Simulation summary

Calculations on Mg on Si's site next to interstitial F in 4H-SiC (P63mc) (in its lowest form at each charge) with HSEsol (remark: not checked against measurements) yield a lowest principal value of the elastic dipole (positive if it expands the crystal) (charge 0) of 16.7 eV, a middle principal value of the elastic dipole (positive if it expands the crystal) (charge 0) of 20.8 eV and a highest principal value of the elastic dipole (positive if it expands the crystal) (charge 0) of 28.6 eV.

With HSE, we obtain for Re interstitial inside the layer of free-standing monolayer 2H-WSe₂ (remark: the same atoms are lower as another defect; its charges may be different centres; such values missed their lab check) a transition level above valence band (+2/+1) of -0.27 eV, a transition level below conduction band (+2/+1) of 2.34 eV, a transition level relative to the vacuum level (+2/+1) of -5.74 eV, a transition level above valence band (+1/0) of 0.78 eV, a transition level below conduction band (+1/0) of 1.30 eV and a transition level relative to the vacuum level (+1/0) of -4.70 eV.

With HSE06 at r2SCAN's lattice, we obtain for the V_{Ga}–Hᵢ complex in CuAu-type In₀.₅Ga₀.₅As (In and Ga in alternate (001) planes (the real alloy is mostly random), charge -2, Cs symmetry, local vibrational mode: the highest of 3, mainly a stretch of As-H) a harmonic wavenumber (64-site cell, one k-point) of 2205 cm-1.

Calculations on heavily cadmium-doped 3C-SiC (F-43m, doping concentration 1.5×10²¹ cm⁻³, 3.12% C-site substitution) (periodic dopants in charge state q = 0, undoped lattice parameters from r2SCAN, w/o SOC) with TASK on r2SCAN geometries (remark: not checked against measurements; its carriers are neither clearly free nor bound) yield a shift on doping of the lowest level into which the valence band edge splits (majority spin) of -0.292 eV, a spectral weight of the lowest level into which the valence band edge splits (majority spin) of 82 %, a shift on doping of the second-lowest level into which the valence band edge splits (majority spin) of 2.065 eV and a spectral weight of the second-lowest level into which the valence band edge splits (majority spin) of 12 %.

Calculations on the band of the C-H stretch of CH bonded to two C and Ru (5 modes per cell) at the reacting site after the step RuCp2 → Ru(C5H5)* + C5H5* on bare Al(111) (1.1 nm² cell) with GGA-PBEsol (remark: not checked against measurements; the product may have lower forms) yield an infrared intensity (per cell, field normal to the surface) of 2.2 km/mol.

Calculations on Bi on P's site in zinc-blende AlP (F-43m) with HSE yield a highest stable charge of 1 e and a lowest stable charge of 0.00 e.

Calculations on the Ga_{As}–O_{As} complex in gallium arsenide (GaAs) (charge 0, spin 1/2, about C1 symmetry, nucleus: Ga with 3 As at 2.46 to 2.50 Å and 1 Ga at 2.49 Å, 2.49 Å from the atom with the most spin) with PBEsol on HSE06 geometries yield a net spin on the atom (in its Voronoi cell) of 0.074 electrons.

With GGA-PBEsol, we obtain for single-layer TiOF₂ with the NbOI₂-type structure (relaxed from a polar initial structure) (remark: not checked against measurements; the polar form is unstable; another form is lower than the polar one) a lattice constant along the metal-oxygen chain axis of 3.744 Å, a lattice constant along the halogen-bridged axis of 6.084 Å, a thickness between its outer atomic planes of 2.48 Å, a metal dimerization (long minus short metal-metal distance across the halogen bridges) of 0.000 Å, an in-plane 2D polarization of 244 pC/m and an effective charge of a metal atom over its polar displacement of 9.3 e.

Calculations on thermal ALD of CoSi on Co/Si-terminated CoSi(100) using the pulse sequence Co(acac)3/Si₂Cl₆/H₂ (doses: 10 Pa for 2 s then 100 Pa for 10 s then 100 Pa for 10 s, with 5 s purges, acac: acetylacetonate) with a mean-field microkinetic model on rev-vdW-DF2 (worse than guessing on published processes) (remark: this model missed its lab check; the model has no sink for the precursor's carbon, so any that stays limits growth; some by-products' volatility is assumed; no growth of CoSi, with solid SiO2 favoured; that may be false, as this functional puts deposition too far uphill) yield a net Co growth per cycle (100 °C) of 0.0068 atoms/nm².

With HSE, we obtain for Ca on Hf's site next to Ta on Hf's site in monoclinic HfO2 (P21/c) (in its lowest form at each charge) (remark: not checked against measurements) a relaxation volume (charge -2, Fermi level at the valence band top) of 6.5 Å³ and a relaxation volume (charge -2, Fermi level at the conduction band bottom) of 6.4 Å³.

Calculations on the elementary step HCl* + O* ⟶ OH* + Cl* on O-precovered Ru(0001) at 9.8 O per nm² (slab area 1.02 × 10⁻¹⁴ cm² per cell) with rev-vdW-DF2 yield a Cl-H distance in the transition state (breaking bond) of 1.31 Å, a H-O distance in the transition state (forming bond) of 2.49 Å, a magnitude of the transition state's imaginary frequency (rigid slab) of 217 cm-1, a net Bader charge on the adsorbate in the transition state of -0.66 e and a zero-point correction to the forward barrier of -0.01 eV.

With rev-vdW-DF2 on r2SCAN+rVV10 geometries, we obtain for the reaction Si-O + HCl → Si-Cl + H-O of one molecule with one Si-O bond in amorphous phase of HfSiO₄ (for one 1.6 Å Si–O bond selected for low product energy, attacked Si coordinated by 4 O, leaving O by 2 Si, Si–O–Si angle 130°) (remark: the same calculation in r2SCAN+rVV10 missed its lab check on reaction energies; a learned potential made the glass; the search is unsure in glasses with a metal; the molecule splits at another bond first; the attacked bond doesn't fully break) a reaction energy (from the free gas and the empty glass, negative if favourable) of -0.48 eV.

Calculations on the ligand transfer F* + SiH2Cl2 → Cl* + SiH2FCl, which hands Cl to a top Al atom (originally bonded to 3 O and 3 F) on fluorinated α-Al₂O₃(0001) with 15.3×10¹⁴ F/cm² (periodic surface cell, 1.37 nm² in area) with transition-state theory on rev-vdW-DF2//r2SCAN+rVV10 (remark: r2SCAN+rVV10 missed its lab check on barriers; a surface atom is also pulled from its site) yield a log10 of the rate of crossing the barrier in s⁻¹ (from the gas at 1 Torr, per free site, 150 °C) of -32.0, a log10 of the rate of crossing the barrier in s⁻¹ (from the gas at 1 Torr, per free site, 250 °C) of -25.6, a log10 of the rate of crossing the barrier in s⁻¹ (from the gas at 1 Torr, per free site, 350 °C) of -21.2, a log10 of the rate constant of crossing the barrier in s⁻¹ (from the adsorbed state, 150 °C) of -23.4, a log10 of the rate constant of crossing the barrier in s⁻¹ (from the adsorbed state, 250 °C) of -16.6 and a log10 of the rate constant of crossing the barrier in s⁻¹ (from the adsorbed state, 350 °C) of -12.0.

Calculations on a vanadium-on-Nb substitution in diniobium nitride (Nb₂N) (P-31m, no. 162) (chemical potentials bounded by the elemental phases or spontaneous vacancy formation, competing compounds not considered) with r²SCAN (remark: not checked against measurements) yield a solution energy (Nb-rich, V from bulk V) of 0.33 eV and a solution energy (N-rich, V from bulk V) of -1.25 eV.

With PBEsol on HSE06 geometries, we obtain for the As_{Ge}–As_{Ge} complex in rutile germanium dioxide (P4₂/mnm, no. 136) (charge +1, spin 1/2, about C2v symmetry, nucleus: As with 6 O at 1.88 to 2.01 Å, part of the defect and with the most spin) (remark: this charge is never the stable one) a quadrupole coupling eQVzz/h of ⁷⁵As of -25.8 MHz and a net spin on the atom (in its Voronoi cell) of 0.232 electrons.

Calculations on an O atom (bonded to 4 In; 2.82 Å from the defect) at an O vacancy holding one H (charge -1; as H on metal; the missing O was bonded to 4 In; nearest metals In at 2.0 Å, In at 2.5 Å, In at 2.5 Å, Ga at 2.7 Å and In at 3.2 Å) in amorphous multicomponent oxide with In, Ga and Zn cations in a mole ratio of 10:1:1 with r²SCAN (remark: such values missed their lab check; a learned potential made the glass; it may ionize in a larger cell; metals trap two of the electrons, and in HSE06 such forms are almost never as stable as charge +1; includes a lasting rearrangement of the glass; the sign means little, as η is near 1) yield a quadrupole coupling C_Q of ¹⁷O of 2.79 MHz and a field-gradient asymmetry η of 0.95.